Simulation summary

| formula | case | functional | remark | result |
|---|---|---|---|---|
| an O vacancy with added F near the interface of amorphous SiO2 on amorphous InGaZnO4 (model 2) | 1.2 Å into the amorphous InGaZnO4 from interface 1 | HISS | one site in one model; the defect moves or rebonds away from this site; a nearby site is lower; a lower structure may be missing; not checked against measurements | reaction energy of passivation with F$_{2}$ as the atomic reservoir, E$_{F}$ at midgap of amorphous InGaZnO$_{4}$ (negative if exothermic) -2.95 eV; defect passivation energy using HF precursor, 1/2 H$_{2}$ released, mid-gap Fermi level of amorphous InGaZnO$_{4}$ (negative = energy released) 0.09 eV |
| a C dangling bond (backed by three Si) with added F near the interface of SiO2 on 4H-SiC(11-20) | 0.9 Å into the 4H-SiC from interface 1 | HISS | one site in one model; the site was built around H, so may be tight; a lower structure may be missing; not checked against measurements | reaction energy ΔE for passivation with F$_{2}$ molecules as the atom reservoir (ΔE < 0 if exothermic, E$_{F}$ at midgap in 4H-SiC) -2.96 eV; passivation reaction energy (negative if exothermic) from HF, releasing 1/2 H2 (Fermi level at mid-gap of 4H-SiC) 0.08 eV |
| an O vacancy with added 2 F near the interface of amorphous Al2O3 on amorphous InGaZnO4 | 0.7 Å into the amorphous InGaZnO4 from interface 2 | HISS | one site in one model; a lower structure may be missing; not checked against measurements | reaction energy of passivation with F$_{2}$ as the atomic reservoir, E$_{F}$ at midgap of amorphous InGaZnO$_{4}$ (negative if exothermic) -6.21 eV; passivation reaction energy (negative if exothermic) from 2 HF, releasing H$_{2}$, Fermi level at mid-gap of amorphous InGaZnO$_{4}$ -0.12 eV |